Computed values

orthorhombic PHF4 (space group Cmcm)
functional: the Bethe-Salpeter equation for an X-ray absorption spectrum (on r²SCAN's bands)
cross-section at the first peak of the P K edge by the Bethe-Salpeter equation: 0.59 Mb